* COS (carbon oxysulfide) (R3m, No. 160): DFT (LDA) elastic stiffness constant C13 2.44 GPa, elastic stiffness constant C33 54.51 GPa, elastic stiffness constant C44 3.63 GPa, νH 0.293
* Mn4HfSc5 (P4/mmm, No. 123): DFT-PBEsol elastic stiffness constant C13 69.10 GPa, elastic stiffness constant C33 97.40 GPa, elastic stiffness constant C44 50.99 GPa, maximum spin magnetic moment on a single atom 2.245 μB, νH 0.316, longitudinal acoustic velocity (polycrystalline average) 4.575 km/s